Compound & Method & Remark & Result \\
\hline
Pm-3m FeNi$_3$(110) deposited on P2$_1$/c hafnium oxide (10-1) & r2SCAN+rVV10 & this method failed a lab check: work of separation & work of separation 2.02 J/m^2 \\
Fm-3m SrSe(100) on Pnnm In4Te3(010) & r2SCAN+rVV10 & - & work of separation 0.273 J/m^2; shortest film–substrate distance 3.35 Å; interface dipole -0.953 eV \\